{"formula": "tolbachite (cupric chloride)", "case": "2D form, 1-layer slab", "xc": "rev-vdW-DF2", "cleavage energy [J/m²]": 0.2}
{"formula": "InRhBr₆", "sg": "C2", "case": "2D form, 2-layer stack", "xc": "rev-vdW-DF2", "cleavage energy [J/m²]": 0.2}
{"formula": "manganese disulfide", "sg": "R3̄m", "case": "2D form, 4-layer stack", "xc": "rVV10", "cleavage energy [J/m²]": 0.3}
{"formula": "PoHgSe2", "sg": "C2/m", "case": "sheet, 4 layers", "xc": "rVV10", "cleavage energy [J/m²]": 0.6}
{"formula": "Ga₄TeSeS₂", "sg": "Pm", "case": "2D form, 1-layer slab", "xc": "r2SCAN+D3(BJ)-ATM", "cleavage energy [J/m²]": 0.2}
{"formula": "CoAlCl6", "sg": "C2", "case": "sheet, 1 layer", "xc": "r2SCAN+rVV10", "cleavage energy [J/m²]": 0.2}
{"formula": "Pt₂SSe₃", "sg": "Pm", "case": "2D form, 1-layer slab", "xc": "rVV10", "cleavage energy [J/m²]": 0.5}
{"formula": "WMoS₃Te", "sg": "Cm", "case": "2D form, 2-layer stack", "xc": "PET-MAD-S 1.6+D3(BJ) (machine-learned potential)", "cleavage energy [J/m²]": 0.5}
{"formula": "Hf₂ZrV₂Se₁₀", "sg": "C2/m", "case": "2D form, 1-layer slab", "xc": "rVV10", "cleavage energy [J/m²]": 0.4}
{"formula": "PtTeSe₄", "sg": "C2/m", "case": "2D form, 3-layer stack", "xc": "LDA", "cleavage energy [J/m²]": 0.5}
{"formula": "GeSbTe₃", "sg": "R3̄", "case": "2D form, 2-layer stack", "xc": "r2SCAN+D3(BJ)-ATM", "cleavage energy [J/m²]": 0.3}
{"formula": "Hf₂ZrTiSe₈", "sg": "C2/m", "case": "2D form, 3-layer stack", "xc": "rVV10", "cleavage energy [J/m²]": 0.5}
{"formula": "thorium nitride iodide", "sg": "P4/nmm", "case": "2D form, 1-layer slab", "xc": "rVV10", "cleavage energy [J/m²]": 0.4}
{"formula": "V₂SnPt₂Se₁₀", "sg": "Cm", "case": "2D form, 2-layer stack", "xc": "rVV10", "cleavage energy [J/m²]": 0.5}
{"formula": "InGaSe₂", "sg": "C2/m", "case": "2D form, 2-layer stack", "xc": "r2SCAN+D3(BJ)", "cleavage energy [J/m²]": 0.2}
{"formula": "Sn2Se3Te", "sg": "Pmn21", "case": "sheet, 2 layers", "xc": "rVV10", "cleavage energy [J/m²]": 0.4}
{"formula": "CuAsF₅", "sg": "C2/c", "case": "2D form, 2-layer stack", "xc": "r2SCAN+D3(BJ)", "remark": "not the ground state", "cleavage energy [J/m²]": 0.4}
{"formula": "PbO", "sg": "Pnma", "case": "sheet, 1 layer", "xc": "vdW-DF", "cleavage energy [J/m²]": 0.3}
{"formula": "ThNAt", "sg": "P4/nmm", "case": "2D form, 3-layer stack", "xc": "PET-MAD-S 1.6+D3(BJ) (machine-learned potential)", "cleavage energy [J/m²]": 0.4}
{"formula": "BiSb₅SeTe₈", "sg": "Cm", "case": "2D form, 1-layer slab", "xc": "rVV10", "cleavage energy [J/m²]": 0.4}
{"formula": "HfPtSe₃Te", "sg": "C2/m", "case": "2D form, 2-layer stack", "xc": "r2SCAN+D3(BJ)", "cleavage energy [J/m²]": 0.4}
{"formula": "InGeS₃", "sg": "P3̄1m", "case": "2D form, 4-layer stack", "xc": "r2SCAN+D3(BJ)-ATM", "cleavage energy [J/m²]": 0.2}
{"formula": "Ge₂Te₃", "sg": "R3̄m", "case": "2D form, 2-layer stack", "xc": "LDA", "cleavage energy [J/m²]": 0.4}
{"formula": "Hf₂TiS₅Se", "sg": "Cm", "case": "2D form, 3-layer stack", "xc": "r2SCAN+D3(BJ)", "cleavage energy [J/m²]": 0.4}